We ran ωB97M-V/SMD//B3LYP-D4 on the aqueous cleavage of the In-P bond of In(OH)2(H2O)-PH2 (a cluster model of InP) by water (3 further explicit waters, in pure water, hydrolysis) (remark: this method missed its lab check; includes the metal's uptake of water; the metal may hold too few waters) and found that its electronic energy of the post-reaction complex with respect to the separated reactants is -20.2 kJ/mol.